Simulation summary

We ran DFT-PBEsol on tetragonal Cu$_{2}$Co$_{3}$Ni$_{3}$ (P4mm) and found that its net magnetization is 0.87 μB/atom. When cubic CoTi$_{2}$O$_{4}$ (Fd$\bar{3}$m) (with the lattice vectors of CoCr$_{2}$O$_{4}$) is calculated with optB88-vdW, the net magnetization is 0.19 μB/atom.